{"compound": "β-Si3N4", "system": "Pb_Si defect, in its lowest form at each charge", "method": "HSE06 hybrid DFT", "remark": "not checked against measurements", "lowest principal value of the elastic dipole (positive if it expands the crystal) (charge 0) [eV]": 20.4, "middle principal value of the elastic dipole (positive if it expands the crystal) (charge 0) [eV]": 24.5, "highest principal value of the elastic dipole (positive if it expands the crystal) (charge 0) [eV]": 25.2}
{"compound": "c-Si", "system": "B_Si–C_i pair, in its lowest form at each charge", "method": "DD-r2SCAN", "lowest principal value of the elastic dipole (positive if it expands the crystal) (charge 0) [eV]": -8.0, "middle principal value of the elastic dipole (positive if it expands the crystal) (charge 0) [eV]": -3.2, "highest principal value of the elastic dipole (positive if it expands the crystal) (charge 0) [eV]": 7.5}
{"compound": "β-Ga2O3", "space_group": "C2/m", "system": "C_O–F_O pair, in its lowest form at each charge", "method": "r2SCAN meta-GGA", "remark": "not checked against measurements", "lowest principal value of the elastic dipole (positive if it expands the crystal) (charge -1, Fermi level at the valence band top) [eV]": 11.0, "middle principal value of the elastic dipole (positive if it expands the crystal) (charge -1, Fermi level at the valence band top) [eV]": 14.4, "highest principal value of the elastic dipole (positive if it expands the crystal) (charge -1, Fermi level at the valence band top) [eV]": 14.7}
{"compound": "4H-SiC", "system": "O_C–P_Si pair, in its lowest form at each charge", "method": "DD-r2SCAN", "remark": "not checked against measurements", "lowest principal value of the elastic dipole (positive if it expands the crystal) (charge +1, Fermi level at the valence band top) [eV]": -10.0, "middle principal value of the elastic dipole (positive if it expands the crystal) (charge +1, Fermi level at the valence band top) [eV]": -4.5, "highest principal value of the elastic dipole (positive if it expands the crystal) (charge +1, Fermi level at the valence band top) [eV]": 17.3}
{"compound": "baddeleyite-type HfO2", "system": "Re_Hf defect, in its lowest form at each charge", "method": "HSE06 hybrid DFT", "remark": "the supercell may bias an open shell's anisotropy; not checked against measurements", "lowest principal value of the elastic dipole (positive if it expands the crystal) (charge -1, Fermi level at the valence band top) [eV]": -4.7, "middle principal value of the elastic dipole (positive if it expands the crystal) (charge -1, Fermi level at the valence band top) [eV]": 1.0, "highest principal value of the elastic dipole (positive if it expands the crystal) (charge -1, Fermi level at the valence band top) [eV]": 5.8}
{"compound": "θ-Al2O3", "space_group": "C2/m", "system": "Si on Al's site next to a vacancy of Al, in the lowest form on its migration path", "method": "DFT (PBEsol)", "remark": "a rival form or path lies close; not checked against measurements", "lowest principal value of the elastic dipole (positive if it expands the crystal) (charge -2, Fermi level at the valence band top) [eV]": -17.9, "middle principal value of the elastic dipole (positive if it expands the crystal) (charge -2, Fermi level at the valence band top) [eV]": 0.6, "highest principal value of the elastic dipole (positive if it expands the crystal) (charge -2, Fermi level at the valence band top) [eV]": 5.9}
{"compound": "bixbyite In2O3", "system": "Cr_In defect, in its lowest form at each charge", "method": "DD-r2SCAN", "remark": "the supercell may bias an open shell's anisotropy; not checked against measurements", "lowest principal value of the elastic dipole (positive if it expands the crystal) (charge 0) [eV]": -9.7, "middle principal value of the elastic dipole (positive if it expands the crystal) (charge 0) [eV]": -9.7, "highest principal value of the elastic dipole (positive if it expands the crystal) (charge 0) [eV]": -8.5}
{"compound": "α-quartz SiO2", "space_group": "P3221", "system": "interstitial B, in its lowest form at each charge", "method": "HSE06 hybrid DFT", "remark": "a doubtful state; not checked against measurements", "lowest principal value of the elastic dipole (positive if it expands the crystal) (charge +3, Fermi level at the valence band top) [eV]": -3.1, "middle principal value of the elastic dipole (positive if it expands the crystal) (charge +3, Fermi level at the valence band top) [eV]": -2.3, "highest principal value of the elastic dipole (positive if it expands the crystal) (charge +3, Fermi level at the valence band top) [eV]": -1.8}
{"compound": "zinc-blende ZnS", "space_group": "F-43m", "system": "vacancy of S next to a vacancy of S, in its lowest form at each charge", "method": "HSE06 hybrid DFT", "remark": "not checked against measurements", "lowest principal value of the elastic dipole (positive if it expands the crystal) (charge -2, Fermi level at the valence band top) [eV]": -23.1, "middle principal value of the elastic dipole (positive if it expands the crystal) (charge -2, Fermi level at the valence band top) [eV]": -19.3, "highest principal value of the elastic dipole (positive if it expands the crystal) (charge -2, Fermi level at the valence band top) [eV]": -13.1}
{"compound": "alpha-GaN", "system": "B_Ga–H_i pair, in its lowest form at each charge", "method": "HSE06 hybrid DFT", "remark": "not checked against measurements", "lowest principal value of the elastic dipole (positive if it expands the crystal) (charge +1, Fermi level at the valence band top) [eV]": -13.1, "middle principal value of the elastic dipole (positive if it expands the crystal) (charge +1, Fermi level at the valence band top) [eV]": -9.5, "highest principal value of the elastic dipole (positive if it expands the crystal) (charge +1, Fermi level at the valence band top) [eV]": 5.5}
{"compound": "2H-AlN", "system": "Li_Al–Ti_Al pair, in its lowest form at each charge", "method": "HSE06 hybrid DFT", "remark": "not checked against measurements", "lowest principal value of the elastic dipole (positive if it expands the crystal) (charge 0) [eV]": 2.6, "middle principal value of the elastic dipole (positive if it expands the crystal) (charge 0) [eV]": 10.8, "highest principal value of the elastic dipole (positive if it expands the crystal) (charge 0) [eV]": 11.0}
{"compound": "CuAu-I ordered InGaAs2", "space_group": "P-4m2", "system": "Mn_i defect, an ordered alloy, in the lowest form on its migration path", "method": "r2SCAN meta-GGA", "remark": "not checked against measurements", "lowest principal value of the elastic dipole (positive if it expands the crystal) (charge +2, Fermi level at the valence band top) [eV]": 5.1, "middle principal value of the elastic dipole (positive if it expands the crystal) (charge +2, Fermi level at the valence band top) [eV]": 9.4, "highest principal value of the elastic dipole (positive if it expands the crystal) (charge +2, Fermi level at the valence band top) [eV]": 9.4}
{"compound": "C54 TiSi2", "space_group": "Fddd", "system": "Nb_Ti defect", "method": "r2SCAN meta-GGA", "remark": "not checked against measurements", "lowest principal value of the elastic dipole (positive if it expands the crystal) [eV]": 1.4, "middle principal value of the elastic dipole (positive if it expands the crystal) [eV]": 1.4, "highest principal value of the elastic dipole (positive if it expands the crystal) [eV]": 2.1}
{"compound": "C", "space_group": "Fd-3m", "system": "interstitial H, in the lowest form on its migration path", "method": "HSE06 hybrid DFT", "remark": "the same calculation in r2SCAN missed its lab check", "lowest principal value of the elastic dipole (positive if it expands the crystal) (charge +1, Fermi level at the valence band top) [eV]": 5.5, "middle principal value of the elastic dipole (positive if it expands the crystal) (charge +1, Fermi level at the valence band top) [eV]": 5.8, "highest principal value of the elastic dipole (positive if it expands the crystal) (charge +1, Fermi level at the valence band top) [eV]": 19.1}
{"compound": "HfZrO4", "space_group": "Pc", "system": "W_i defect, an ordered alloy, in the lowest form on its migration path", "method": "r2SCAN meta-GGA", "remark": "a rival form or path lies close; not checked against measurements", "lowest principal value of the elastic dipole (positive if it expands the crystal) (charge +2, Fermi level at the valence band top) [eV]": 15.0, "middle principal value of the elastic dipole (positive if it expands the crystal) (charge +2, Fermi level at the valence band top) [eV]": 23.8, "highest principal value of the elastic dipole (positive if it expands the crystal) (charge +2, Fermi level at the valence band top) [eV]": 28.6}
{"compound": "InGaZnO4", "space_group": "P2/m", "system": "Li_Zn–W_In pair, with its cations ordered, in its lowest form at each charge", "method": "r2SCAN meta-GGA", "remark": "the supercell may bias an open shell's anisotropy; not checked against measurements", "lowest principal value of the elastic dipole (positive if it expands the crystal) (charge +1, Fermi level at the valence band top) [eV]": -7.5, "middle principal value of the elastic dipole (positive if it expands the crystal) (charge +1, Fermi level at the valence band top) [eV]": -3.8, "highest principal value of the elastic dipole (positive if it expands the crystal) (charge +1, Fermi level at the valence band top) [eV]": 0.6}
{"compound": "hafnon (HfSiO4)", "system": "Vac_Hf defect, in its lowest form at each charge", "method": "DD-r2SCAN", "remark": "not checked against measurements", "lowest principal value of the elastic dipole (positive if it expands the crystal) (charge 0) [eV]": -3.7, "middle principal value of the elastic dipole (positive if it expands the crystal) (charge 0) [eV]": 7.0, "highest principal value of the elastic dipole (positive if it expands the crystal) (charge 0) [eV]": 10.0}
{"compound": "zinc-blende GaAs", "space_group": "F-43m", "system": "P_i defect, in the lowest form on its migration path", "method": "r2SCAN meta-GGA", "remark": "a rival form or path lies close; this method missed its lab check", "lowest principal value of the elastic dipole (positive if it expands the crystal) (charge +1, Fermi level at the valence band top) [eV]": 6.8, "middle principal value of the elastic dipole (positive if it expands the crystal) (charge +1, Fermi level at the valence band top) [eV]": 9.6, "highest principal value of the elastic dipole (positive if it expands the crystal) (charge +1, Fermi level at the valence band top) [eV]": 19.8}